DFT results

Q: What does DFT (PBEsol) give for Pd at the Ru position in RuCo3 (space group P63/mmc) (site fraction 1/6)?
A: The substitution energy is 0.19 eV.

Q: What does DFT (PBE) give for MoHfN2(11-20) surface (space group P-6m2) (film thickness 8.9 Å)?
A: The work function is 3.86 eV.

Q: What does PBE+D3(BJ) give for an atomically thin sheet of BiSbTe3 (space group P2/m) (2 ML)?
A: The computed smallest direct gap is 0.494 eV.

Q: What does DFT (PBE) give for the (100) surface of LaIrSi3 (space group I4mm) (6.4 Å film)?
A: The mean distance to the nearest neighbour is 2.536 Å, the distance between the film's outermost nuclei is 4.420 Å and the shortest distance between two atoms is 2.319 Å.